r2SCAN on HSE06 geometries predicts that Al on Zr's site next to Ta on Zr's site in monoclinic ZrO2 (space group P21/c) (charge +1, spin 1/2, about C1 symmetry, nucleus: Zr with 7 O at 2.04 to 2.36 Å, 2.36 Å from the atom with the most spin) (remark: a lower, rearranged state exists; the isotropic part is numerically unsure by about 3 MHz; the isotropic part lacks core polarization; in a test radical the isotropic part was over 25% off the all-electron value) has an a$_{iso}$(⁹¹Zr) of 8.24 MHz.
HSE06 predicts that a nearest-neighbor Mg$_{Hf}$–Y$_{Hf}$ pair in HfZrO$_{4}$ (space group Pc) (polar orthorhombic phase, Hf and Zr in alternate (001) planes, charge 0, spin 1/2, about C1 symmetry, nucleus: Zr with 7 O at 2.05 to 2.27 Å, 2.09 Å from the atom with the most spin) (remark: a lower, rearranged state exists; the isotropic part is numerically unsure by about 3 MHz; the isotropic part lacks core polarization) has an a$_{iso}$(⁹¹Zr) of 14.0 MHz.